Calculated properties

Ge(001)(2×1)-H, loss peak (mostly the antisymmetric Ge-H stretch of GeH2 bonded to two Ge) in the infrared difference spectrum (after less before, reacting groups only, field normal to the surface, 20 cm-1 line width) of the step H* + H* → H2(g) (with both atoms from the first of two neighbouring top atoms that aren't dimerised (GeH-H and GeH-H); each site atom also has an outer H), cell covering 2.6 square nanometres / r2SCAN+rVV10 (remark: not checked against measurements; this method's intensities are noisy on Si and Ge, and weak ones by twofold or more; the product may have lower forms) / magnitude of the negative IR difference peak per cell, as the intensity of one line of equal height: 23 km/mol
amorphous WO$_{3}$ surface bearing 4.1 OH groups per square nanometer, a model of the native oxide on W metal, tetrakis(dimethylamido)hafnium adsorbed on a full inhibitor layer of acetic acid (bound by AcOH + OH* → C2H3O2* + H2O; 3.4 per nm²), cell footprint 1.46 nm² / transition-state theory on rev-vdW-DF2//r2SCAN+rVV10 (remark: not checked against measurements; may be too low, as electrons probably enter the slab's coarsely sampled conduction band; one patch of a glass that a learned potential made; with estimated vibrations) / E$_{a}$(molecular desorption, 250 °C) in the Arrhenius rate law: 1.06 eV / decadic logarithm of the molecular desorption rate constant in s⁻¹ at 150 °C: 10.0 / decadic logarithm of the molecular desorption rate constant in s⁻¹ at 250 °C: 12.4
gas-phase reaction Hf(OMe)4(NHMe2) → Hf(OMe)4 + HNMe2 / ωB97M-V//PBE0-D3(BJ) (remark: not checked against measurements) / bond dissociation enthalpy (BDE) at 298 K: 77.0 kJ mol⁻¹ / ΔG$_{rxn}$ at 298 K and 1 bar: 30 kJ mol⁻¹ / ΔG$_{rxn}$ at 500 K and 1 bar: -1 kJ mol⁻¹ / ΔG$_{rxn}$ at 700 K and 1 bar: -32 kJ mol⁻¹
gas-phase dissociation HfMe4 → HfMe3 + CH3 / PBE0-D3(BJ)//ωB97X-D3(BJ) (remark: not checked against measurements) / energy required to break the bond at T = 0 K: 3.43 eV
isolated neutral Br–Nb diatomic system, state: lowest found, energy reference: free atoms / scalar-relativistic r2SCAN (remark: not checked against measurements) / two-body interaction energy at 1.3 Å separation: 51.50 eV / two-body interaction energy at 1.4 Å separation: 32.84 eV / two-body interaction energy at 1.5 Å separation: 20.43 eV / two-body interaction energy at 1.6 Å separation: 12.11 eV / two-body interaction energy at 1.8 Å separation: 2.625 eV / two-body interaction energy at 2 Å separation: -1.770 eV
InGaZnO$_{4}$ (amorphous, low density, 4.75 g/cm³), Ga atom (bonded to 4 O; 2.82 Å from the defect) at interstitial H (charge +1; as a hydroxyl; nearest metals In at 2.8 Å, In at 2.8 Å, Ga at 2.8 Å, In at 2.9 Å and Ga at 2.9 Å) / HSE06 on r2SCAN geometries (remark: such values missed their lab check; a learned potential made the glass) / C_Q(⁷¹Ga): 21.4 MHz
reaction H2* → 2 H* on Ru(0001) precovered with 1.9 PhEt per nm², 1.59 nm² cell, PhEt: ethylbenzene / harmonic transition-state theory on optB88-vdW//rev-vdW-DF2 (remark: the same calculation in rev-vdW-DF2 missed its lab check on clean surfaces' barriers; an adsorbed state may be short-lived) / log10 of the forward rate constant in s⁻¹ at 200 °C: 12.3 / log10 of the forward rate constant in s⁻¹ at 300 °C: 12.4 / log10 of the forward rate constant in s⁻¹ at 400 °C: 12.5
reaction of adsorbed cyclo[C(O)CCHCH$_{2}$CCHCHCH$_{2}$] with adsorbed O to adsorbed cyclo[C(O)CCHCHCCHCHCH$_{2}$] and OH on Rh(211) / rev-vdW-DF2 (remark: this method missed its lab check) / E$_{TS}$ − E$_{IS}$, with the reactants adsorbed separately as the initial state: 1.09 eV
the gas-phase dissociative electron attachment e⁻ + ZrHCl3 → ZrHCl2 + Cl⁻ / ωB97M-V//ωB97X-D3(BJ) (remark: not checked against measurements) / 0 K thermochemical limit for the reaction: 1.48 eV
bare Co(0001), H2 adsorbed, 0.84 nm² cell / transition-state theory on optB88-vdW//r2SCAN+rVV10 (remark: not checked against measurements) / E$_{a}$(molecular desorption, 250 °C) in the Arrhenius rate law: 0.15 eV / decadic logarithm of the molecular desorption rate constant in s⁻¹ at 150 °C: 12.4 / decadic logarithm of the molecular desorption rate constant in s⁻¹ at 250 °C: 12.7 / decadic logarithm of the molecular desorption rate constant in s⁻¹ at 350 °C: 12.9 / decadic logarithm of the molecular desorption rate constant in s⁻¹ at 450 °C: 13.1
LiCu$_{2}$Ge (Fm$\bar{3}$m) / r²SCAN (remark: not checked against measurements) / Fermi surface area (both spin channels included): 32.7 Å⁻² / average Fermi velocity: 11.4 ×10⁵ m/s / N(E$_{F}$): 0.225 states/(eV atom)
iridium monosilicide (IrSi) (Pnma), nitrogen trapped by the iridium vacancy / PBEsol on rescaled r2SCAN geometries (remark: not checked against measurements) / base-10 logarithm of the number of vacancies per host atom needed to bind half of the nitrogen atoms at 100 °C: -24.5 / base-10 logarithm of the number of vacancies per host atom needed to bind half of the nitrogen atoms at 400 °C: -13.7 / base-10 logarithm of the number of vacancies per host atom needed to bind half of the nitrogen atoms at 800 °C: -8.8
the gas-phase oxidative addition Ir(acac)(CO) + CH3CH2I → Ir(C2H5)(acac)I(CO), acac: acetylacetonate / ωB97X-D3(BJ) / Hirshfeld charge on Ir in the product: 0.27 e
gaseous Ta(NtBu)(NEt2), name: (tert-butylimido)(diethylamido)tantalum / binary-encounter-Bethe (BEB) theory on Hartree-Fock orbitals with an ωB97M-V threshold (remark: not checked against measurements; Hartree-Fock's electronic state may differ from DFT's) / total ionization cross section at an incident electron energy of 50 eV: 28.9 Å² / total ionization cross section at an incident electron energy of 70 eV: 30.4 Å² / total ionization cross section at an incident electron energy of 100 eV: 29.5 Å² / total ionization cross section at an incident electron energy of 200 eV: 23.3 Å² / total ionization cross section at an incident electron energy of 500 eV: 13.7 Å² / total ionization cross section at an incident electron energy of 1000 eV: 8.27 Å²
am-Al$_{2}$O$_{3}$ with a surface OH concentration of 7.2 per nm², surface O atom (bonded to 2 H and Al; donating an H bond to O; level with the adsorbate-free surface's top heavy atom) beside reacted CF3COOH (split into C2F3O2 (on Al) and H (on O)), adsorbate coverage of 0.90 per nm² / r2SCAN on r2SCAN+rVV10 geometries (remark: one small patch, and a learned potential made the glass; the surface is metastable, as it has a lower form; other products may be lower) / net Bader charge of the oxygen atom in the ground state: -1.38 e / Bader charge on core-ionised O, counting the hole's positive charge: -0.99 e
Lu-doped zinc-blende Al$_{0.67}$Sc$_{0.33}$N (4.17% of cations replaced), fully relaxed, single Al$_{30}$Sc$_{16}$Lu$_{2}$N$_{48}$ SQS / GGA-PBEsol (remark: not checked against measurements) / energy above the wurtzite phase: 116.1 meV per formula unit
L12 VRh$_{3}$ / r2SCAN + Boltzmann transport with electron-phonon scattering (remark: this method missed its lab check) / intrinsic (phonon-limited) resistivity ρ at 295 K: 10.3 μΩ cm / electron mean free path at 295 K, ρλ/ρ$_{ph}$: 9.01 nm
NiSi2P3 (Imm2), r2SCAN structure, axes a < c < b / PBEsol + Boltzmann transport with a constant mean free path (remark: not checked against measurements) / transverse orbital magnetoresistance Δρ/ρ at Bλ = 100 T nm (averaged over three axes): 1.3 % / transverse orbital magnetoresistance Δρ/ρ at Bλ = 1000 T nm (averaged over three axes): 43 % / longitudinal orbital magnetoresistance Δρ/ρ at Bℓ = 100 T nm, averaged over three axes: 0.62 % / longitudinal orbital magnetoresistance Δρ/ρ at Bℓ = 1000 T nm, averaged over three axes: 18 %
bare TiN(100), reaction Hthd → C11H19O2* + H* (by C-H scission, with the H going to the surface's N; Hthd = 2,2,6,6-tetramethyl-3,5-heptanedione (enol)), 1.78 nm² cell / r2SCAN+rVV10 (remark: not checked against measurements) / ΔE$_{rxn}$ (separated reactants → adsorbed products): -0.36 eV
fluorinated monoclinic HfO$_{2}$($\bar{1}$11) surface (18.3 F/nm²), S atom (bonded to H and C, and to Hf of the surface) of intact adsorbed EtSH, adsorbate coverage of 0.76 per nm² / r2SCAN ΔSCF on r2SCAN+rVV10 geometries (remark: its lab check passed, but had no case like this; the surface is metastable, as it has a lower form; a bond of the surface opens) / S 2p3/2 core ionization energy (relative to the vacuum level of the surface with no adsorbate, calibrated using one experimental peak): 169.81 eV
S-site N in free-standing 1T-SnS$_{2}$ single layer / r2SCAN+rVV10 + spin-orbit coupling (remark: such values missed their lab check) / (-1/0) CTL above the VBM: 1.25 eV / (-1/0) CTL below the CBM: 0.70 eV / (0/-1) transition level referenced to vacuum: -5.86 eV
isolated neutral Sc–Ir diatomic system, state: lowest found, energy reference: free atoms / scalar-relativistic MP2 (remark: not checked against measurements; lacks spin-orbit coupling, which matters here) / two-body interaction energy at 1 Å separation: 133.1 eV / two-body interaction energy at 1.1 Å separation: 78.63 eV / two-body interaction energy at 1.2 Å separation: 44.95 eV / two-body interaction energy at 1.3 Å separation: 23.81 eV
monoclinic gallia, $\mathrm{V_{O}}$-$\mathrm{Ge_{Ga}}$ complex, charge +1, on the O site with 3 Ga at 1.84 to 1.94 Å and the Ga site with 4 O at 1.84 to 1.87 Å, atom: O with 1 Ge at 1.84 Å and 2 Ga at 1.88 to 2.00 Å, 1.8 Å from the defect / HSE06 ΔSCF on r2SCAN geometries (remark: such values missed their lab check) / O 1s BE shift referenced to the same crystallographic site in the pristine host: 0.54 eV / ΔE$_{B}$(O 1s) relative to the perfect-crystal O site average: 0.67 eV
the gas-phase reaction Al(iPr-amd)(CH3)2 → Al(iPr-amd)(CH3) + CH3, iPr-amd: N,N'-diisopropylacetamidinate / a collision-limit estimate on ωB97M-V//PBE0-D3(BJ) with Lindemann falloff (remark: not checked against measurements) / log k upper limit (base 10, k in s⁻¹) at 300 °C and 100 Pa N$_{2}$: -16.0